Computed values

We ran DFT-r2SCAN on KH₂SI (Pmma) and found that its enthalpy of formation is -0.8 eV per atom.
When Sr₂SeH₂ (P3̄m1) is calculated with BEEF-vdW (remark: without LO-TO splitting), the ω_max(Γ) is 858 cm⁻¹.
We ran DFT-HSE06 on NiPtSi (P3m1) and found that its compression modulus is 184 GPa.
When InNiRhHg (F4̄3m) (lattice parameters set to MgRhNiIn values) is calculated with MACE-MPA-0 (machine-learned potential) (remark: without LO-TO splitting), the ω_max(Γ) is 185 cm⁻¹.
When Cd2HgZnTe4 (Pmm2) is calculated with DFT (LDA), the polycrystalline shear wave velocity is 1.626 km s⁻¹ and the θD from the mean sound velocity is 171.2 K.
When Cu₂SiO₃ (Cmc2₁) (under biaxial strain of +0.8% in the (100) plane) is calculated with HSE06+D3(BJ) (remark: without LO-TO splitting), the ω_max(Γ) is 1149 cm⁻¹.
We ran PBEsol+SOC on Fe₂Sr₂OS₂Cl₂ (I4/mmm) and found that its density of states N(E) averaged over approximately EF ± 0.2 eV is 0.390 states/eV per atom, its largest atomic spin magnetic moment is 3.462 Bohr magnetons and its highest atom-resolved orbital moment mL in absolute value is 0.059 Bohr magnetons.
We ran DFT-r2SCAN on AuTa (P4/mmm) and found that its density of states N(E) averaged over approximately EF ± 0.4 eV is 0.668 states/eV per atom and its Γ-point frequency of the computational cell's topmost phonon branch is 163.6 cm⁻¹.
When GaNbO4 (C2/m) is calculated with vdW-DF-cx (remark: doubtful: it includes the strain energy of another functional's geometry), the enthalpy of formation is -2.4 eV per atom.
When LaInSe2 (R-3m) is calculated with PET-OMat-S (machine-learned potential), the compression modulus is 33 GPa.
When Cs4BeP2 (R-3m) is calculated with DFT-PBEsol, the θD from the mean sound velocity is 138.3 K.
When NaAg₂AsSe₄ (I4̄) is calculated with SevenNet-0 (machine-learned potential), the enthalpy of formation is -0.3 eV per atom.
When La₆As₂Se₃S (C2) (lattice parameters set to La₆P₂Se₃S values) is calculated with DFT-PBEsol (remark: without LO-TO splitting), the ω_max(Γ) is 240 cm⁻¹.
We ran DFT (LDA) on ScYF₆ (Fm3̄m) and found that its theoretical Eg (direct) is 6.969 eV.
We ran mBEEF on Cd₇MgSSe₇ (P3m1) and found that its enthalpy of formation is -0.8 eV per atom.
We ran DFT-HSE06 on ScLaP₂ (P4/mmm) and found that its compression modulus is 84 GPa.